{"formula": "ordered CuMg0.125Zn1.875AlS4", "sg": "#82", "xc": "B3LYP", "net magnetic moment μ [Bohr magnetons per atom]": 0.0}
{"formula": "barium calcium palladium oxide (Ba9Ca17PdO27)", "sg": "#156", "xc": "GGA-PBEsol", "atomic volume [Å3/atom]": 16}
{"formula": "iron silicide (Fe13Si3)", "sg": "#221", "case": "(110) surface", "xc": "RPBE", "adsorption energy of atomic hydrogen at the GGA-RPBE level [eV]": -0.723, "adsorption energy of CO calculated with the RPBE functional [eV]": -1.85, "difference in adsorption energy (H minus CO) calculated with the RPBE functional [eV]": 1.13}
{"formula": "copper magnesium iridium oxide (CuMg2IrO6)", "sg": "#14", "case": "(10-2) surface", "xc": "r²SCAN", "E_vac − EF [eV]": 5.8}
{"formula": "hafnium nickel germanide (Hf4NiGe4)", "sg": "#62", "case": "(120) surface, spin-restricted", "xc": "GGA-PBEsol", "E_vac − EF [eV]": 4.2}
{"formula": "magnesium aluminum silicide (MgAlSi)", "sg": "#62", "xc": "GGA-PBEsol", "ρ [g/cc]": 2.51, "energy relative to the most stable decomposition products [meV atom⁻¹]": 11, "DOS(EF) [per eV per atom]": 0.28}
{"formula": "intermetallic Sc16CrAl47", "sg": "#139", "case": "(110) surface", "xc": "r²SCAN", "surface energy [J/m2]": 1.5}
{"formula": "lithium chloride (LiCl)", "sg": "#186", "xc": "r2SCAN+rVV10", "E_f [eV/atom]": -2.1, "expt.": "LiCl (cubic, Fm-3m): formation enthalpy -408.8 kJ/mol (298 K)"}